DFT results

Within harmonic transition-state theory on optB88-vdW//rev-vdW-DF2, the reaction N2H4* + I* → NH2NH* + HI* on Mo(321) precovered with 5.4 I per nm² (cell cross-section 1.11 nm^2) (remark: the same calculation in rev-vdW-DF2 missed its lab check on clean surfaces' barriers; the layer rearranges into a higher form than its reference, and a lower one may exist) is found to have a log10(k_f/s⁻¹) at 200 °C, per site at unit coverages of 0.0, a log10(k_f/s⁻¹) at 300 °C, per site at unit coverages of 2.4, a log10(k_f/s⁻¹) at 400 °C, per site at unit coverages of 4.0 and a log10 k_b (s⁻¹ per site, unit coverages) at 300 °C of 8.4.